Calculations on LaAlF6 in Fm-3m, No. 225 with r2SCAN (remark: doubtful) yield a hole mass (harmonic mean over directions) of 5.809 m_e.

Calculations on Zn2SnSiP4 in C2, No. 5 with PBEsol yield a hole mass (harmonic mean over directions) of 0.224 m_e and an energy of mixing from ZnSnP2 and ZnSiP2 in the I-42d structure of 7.481 meV/atom.